Calculated properties

According to r²SCAN, triclinic CsRbAgAuSSe in P1, #1 has an energy of mixing from CsRbAg2SSe and CsRbAu2SSe in the Amm2 structure of -10.60 meV/atom.